Simulation summary

CHGNet 0.3.0 (machine-learned potential) predicts that BAlSb2 [R3m, rhombohedral] (remark: doubtful: it relaxed to a cell whose proportions differ from the given one's by over 8%) has a volume per atom of 23 A^3/atom.
PBEsol gives PdNi3Ge4 [Pm, monoclinic] (-3% [100] uniaxial strain) a volume per atom of 14 A^3/atom.
r2SCAN gives HfNbO4 [I4_1/a, tetragonal] a volume per atom of 11 A^3/atom.
PET-MAD-S 1.6+D3(BJ) (machine-learned potential) gives InGaAs2 [Cm] a volume per atom of 25 A^3/atom.